Simulation summary

| crystal | system | theory | remark | result |
|---|---|---|---|---|
| gaseous FeOF2 | name: difluorooxoiron | ωB97M-V//ωB97X-D3(BJ) | spin-contaminated | contribution of oxygen 2p atomic orbitals to the molecular orbital that loses an electron on vertical ionization 86 %; contribution of iron 3d atomic orbitals to the molecular orbital that loses an electron on vertical ionization 9 %; contribution of fluorine 2p atomic orbitals to the molecular orbital that loses an electron on vertical ionization 4 %; root-mean-square orbital radius r$_{rms}$ of the electron removed by vertical ionization 1.0 Å |
| gaseous SiCl3(OPh) | name: trichloro(phenoxy)silane | ωB97M-V//ωB97X-D3(BJ) | - | contribution of carbon 2p atomic orbitals to the molecular orbital that loses an electron on vertical ionization 87 %; contribution of oxygen 2p atomic orbitals to the molecular orbital that loses an electron on vertical ionization 9 %; root-mean-square orbital radius r$_{rms}$ of the electron removed by vertical ionization 1.9 Å |